r²SCAN+U and HSE06 gives SrCaCr(PO4)2 (space group P-1) a highest polar longitudinal optical phonon frequency of 1181 cm⁻¹. r²SCAN and r²SCAN+rVV10 gives Zn5In2Te8 (space group I-4m2) a highest polar longitudinal optical phonon frequency of 215 cm⁻¹. r2SCAN gives sulfospurrite (Ca5Si2O8(SO4)) a highest polar longitudinal optical phonon frequency of 1188 cm⁻¹. r²SCAN+U+rVV10 and HSE06 gives CoCl2·2H2O (space group C2/m) (remark: has imaginary modes) a highest polar longitudinal optical phonon frequency of 3650 cm⁻¹. r2SCAN predicts that Na4TiO4 (space group P-1) has a highest polar longitudinal optical phonon frequency of 811 cm⁻¹. r²SCAN+U and HSE06 predicts that BaCoP2O7 (space group P-1) has a highest polar longitudinal optical phonon frequency of 1260 cm⁻¹. r2SCAN predicts that SrCa2F6 (space group I4/mmm) has a highest polar longitudinal optical phonon frequency of 449 cm⁻¹. r²SCAN and r²SCAN+rVV10 gives NH3 (space group P213) a highest polar longitudinal optical phonon frequency of 3519 cm⁻¹. r²SCAN+U and HSE06 predicts that MgMnSiO5 (space group P-1) has a highest polar longitudinal optical phonon frequency of 1032 cm⁻¹. r2SCAN gives ilmenite-type LiAsO3 (space group R-3) a highest polar longitudinal optical phonon frequency of 779 cm⁻¹. r²SCAN and r²SCAN+rVV10 predicts that HgCd3Te4 (space group P-4m2) has a highest polar longitudinal optical phonon frequency of 163 cm⁻¹. r²SCAN+U and HSE06 predicts that MnSO4 (space group Cmcm) has a highest polar longitudinal optical phonon frequency of 1257 cm⁻¹. r2SCAN predicts that Ca2Nb2O7 (space group C2/m) has a highest polar longitudinal optical phonon frequency of 929 cm⁻¹. r2SCAN gives TaO2 (space group I41/a) a highest polar longitudinal optical phonon frequency of 774 cm⁻¹. r²SCAN+rVV10 and HSE06 gives CsEuBr3 (space group Pnma) a highest polar longitudinal optical phonon frequency of 176 cm⁻¹. r²SCAN and r²SCAN+rVV10 predicts that Ba2Mg2Sb2O (space group P63/mmc) has a highest polar longitudinal optical phonon frequency of 638 cm⁻¹. r2SCAN gives NaBaScSi2O7 (space group P21/m) a highest polar longitudinal optical phonon frequency of 1103 cm⁻¹. r²SCAN+rVV10 and PBEsol+U predicts that AlCrS3 (space group Cmc21) has a highest polar longitudinal optical phonon frequency of 543 cm⁻¹. r²SCAN and r²SCAN+rVV10 predicts that Rb2AgTaS4 (space group Fddd) has a highest polar longitudinal optical phonon frequency of 423 cm⁻¹. r2SCAN gives CsSb2F7 (space group C2/c) a highest polar longitudinal optical phonon frequency of 570 cm⁻¹. r²SCAN and HSE06 predicts that Ag2ZrF7 (space group C2/c) has a highest polar longitudinal optical phonon frequency of 544 cm⁻¹. r2SCAN gives ordered Sr0.75Ca0.25O (space group Pm-3m) a highest polar longitudinal optical phonon frequency of 494 cm⁻¹. r²SCAN and r²SCAN+rVV10 predicts that BaSrCa2Se4 (space group P2/m) has a highest polar longitudinal optical phonon frequency of 249 cm⁻¹. r2SCAN predicts that ZnP (space group Pbca) has a highest polar longitudinal optical phonon frequency of 329 cm⁻¹. r²SCAN and r²SCAN+rVV10 gives C5H8ClN3 (space group C2/m) a highest polar longitudinal optical phonon frequency of 3592 cm⁻¹. r2SCAN predicts that Sr5NbN5 (space group Pbcm) has a highest polar longitudinal optical phonon frequency of 775 cm⁻¹. PBEsol+U predicts that K2NbCl6 (space group P4/mnc) (remark: has imaginary modes) has a highest polar longitudinal optical phonon frequency of 356 cm⁻¹. r2SCAN gives Au3ScO6 (space group P-1) a highest polar longitudinal optical phonon frequency of 744 cm⁻¹. r2SCAN gives Bi3NF6 (space group Pbcm) a highest polar longitudinal optical phonon frequency of 608 cm⁻¹. r2SCAN predicts that orthorhombic Sc2Mo3O12 has a highest polar longitudinal optical phonon frequency of 1008 cm⁻¹. r2SCAN predicts that RhAsS (space group Pca21) has a highest polar longitudinal optical phonon frequency of 386 cm⁻¹. r2SCAN gives kieserite-type MgSeO4·H2O (space group C2/c) a highest polar longitudinal optical phonon frequency of 3360 cm⁻¹.